At the optB88-vdW//rev-vdW-DF2 level, the elementary step HCOOH* → HCO* + OH* on Mo(110) at an O precoverage of 6.2 nm⁻² (1.12 nm² surface supercell) (remark: not checked against measurements) shows a reaction energy with each species adsorbed separately of -1.31 eV. At the r2SCAN level, the As–O complex (As_Ga–O_As) in gallium monoarsenide (charge +1, C3v symmetry, local vibrational mode: the only one, 2-fold degenerate) shows an ω_harm of 422 cm^-1, a harmonic mode frequency ω (64-site supercell, Brillouin zone sampled at one point) of 424 cm^-1 and a harmonic vibrational frequency with ¹⁸O substituted for ¹⁶O at the defect O atom of 400 cm^-1. At the HSE06 on r2SCAN geometries level, an In atom (bonded to 6 O; 3.71 Å from the defect) at an O vacancy (charge +2; the missing O was bonded to 3 In; nearest metals In at 2.3 Å, In at 2.7 Å, In at 2.8 Å, Zn at 2.9 Å and Zn at 3.0 Å) in amorphous In-Zn oxide (In:Zn = 2:1) (remark: such values missed their lab check, which had only other elements; a learned potential made the glass; includes a lasting rearrangement of the glass; the sign means little, as η is near 1) shows a ¹¹⁵In quadrupole coupling C_Q (eQV_zz/h) of -141 MHz. At the PBEsol level, vacancy-assisted diffusion of substitutional As on Si sites in zinc-blende carborundum (path: the lowest for long-range travel, charge 0) (remark: a rival form or path lies close; not checked against measurements) shows a ΔP_min, lowest principal value of the transition-state elastic dipole tensor less the orientational average of the ground-state one (P > 0 for expansion) of -3.3 eV, an intermediate principal value of the saddle-point elastic dipole tensor relative to the orientation-averaged ground state (positive = expansive) of 15.6 eV and a largest principal value of the saddle-point elastic dipole tensor relative to the orientationally averaged ground-state dipole tensor (positive for lattice expansion) of 24.0 eV. According to HSE06 on r2SCAN geometries, an In atom (neighbours O at 2.10, 2.11, 2.13, 2.14 and 2.26 Å; nearest metal In at 3.15 Å; 4.48 Å from the defect) at an O vacancy (charge +1; the missing O was bonded to 2 In and 1 Ga; nearest metals In at 1.8 Å, In at 2.2 Å, Ga at 2.8 Å, In at 3.2 Å and In at 3.5 Å) in amorphous indium gallium zinc oxide with an atomic ratio of In:Ga:Zn = 10:1:1 (remark: a learned potential made the glass; it may ionize in a larger cell; this form is never the stable one in HSE06) has a spin-up minus spin-down s-electron count in the atomic PAW sphere of 0.003 electrons, a p component of the local spin magnetization in the PAW sphere of 0.002 electrons and a d contribution to the atomic spin moment inside the PAW sphere of 0.001 electrons. At the HSE06 on r2SCAN geometries level, a Ga atom (bonded to 5 O; 3.85 Å from the defect) at an O vacancy with one H 2.6 Å away (charge -1; as H on metal; the missing O was bonded to 2 In and 2 Zn; the metals nearest to the vacant site are In at 1.6 Å, In at 2.0 Å, Zn at 2.2 Å, Zn at 2.3 Å and Ga at 3.4 Å) in underdense amorphous InGaZnO4 of density 5.24 g/cm³ (remark: such values missed their lab check; a learned potential made the glass; metals trap two of the electrons, and in HSE06 such forms are almost never as stable as charge +1) shows a ⁷¹Ga NMR quadrupolar coupling parameter C_Q of -17.5 MHz. According to rev-vdW-DF2//r2SCAN+rVV10, the etch step (*O)SiCl3 + HCl(g) + H2O(g) → *OH + H2O(g) + SiCl4(g) (HCl breaking the last Si-O back bond, with H2O as the proton's relay; once the site has reacted with 2 HCl) on α-cristobalite SiO2(101) with 4.9 single silanols per nm² (1.63 nm² cell) (remark: not checked against measurements) has a ΔE (separated reactants → separated products) of 0.48 eV, an energy of the separated products relative to the separated reactants for the best site found of 0.40 eV, an energy of reaction from infinitely separated reactants to surface-bound products prior to desorption of -0.56 eV and an E_des (both gaseous products together) of 1.04 eV. At the harmonic transition-state theory on rev-vdW-DF2 level, the reaction NH3* + I* → NH2* + HI* on Al-terminated D023-ZrAl3(110) (remark: this method missed its lab check on barriers) shows a log₁₀(k_1/s⁻¹), forward step, per site with θ = 1 for each adsorbed reactant, T = 200 °C of -6.6, a log₁₀(k_1/s⁻¹), forward step, per site with θ = 1 for each adsorbed reactant, T = 300 °C of -3.4, a log₁₀(k_1/s⁻¹), forward step, per site with θ = 1 for each adsorbed reactant, T = 400 °C of -1.1 and a log₁₀(k_−1/s⁻¹), reverse step, per site with θ = 1 for each reacting adsorbate, T = 300 °C of 4.6.